Compound, Method, Metal–substrate distance [Å]
Cu(111)/lithiophosphate-structured Li3PO4(110) interface, r2SCAN+rVV10, 2.26